[TASK on r2SCAN geometries] AlP (F-43m) with a substitutional carbon concentration of 1.5×10²¹ cm⁻³ (6.25% of the aluminum sublattice), periodic array of neutral dopants, at the undoped r2SCAN lattice, no spin-orbit coupling (remark: not checked against measurements): calculated host E_g without dopants = 2.492 eV
[LAK on r2SCAN geometries] anatase TiO2 (I41/amd) with Ta on 3.12% of the Ti sites (9.1×10²⁰ cm⁻³), periodic array of neutral dopants, at the undoped r2SCAN lattice, no spin-orbit coupling (remark: not checked against measurements): calculated host E_g without dopants = 2.745 eV
[HSE06 on r2SCAN geometries] rutile-phase GeO2 (space group P42/mnm) with 4.17% of the Ge atoms replaced by W (1.5×10²¹ cm⁻³), periodic array of neutral dopants, at the undoped r2SCAN lattice, site symmetry mmm, no spin-orbit coupling (remark: not checked against measurements): calculated host E_g without dopants = 3.720 eV
[TASK on r2SCAN geometries] substitutionally Ga-doped Zn2SnO4 (P4122) (6.25% of Zn sites, 1.5×10²¹ cm⁻³), periodic array of neutral dopants, site beside 6 O, at the undoped r2SCAN lattice, site symmetry 2, no spin-orbit coupling (remark: not checked against measurements): calculated host E_g without dopants = 2.892 eV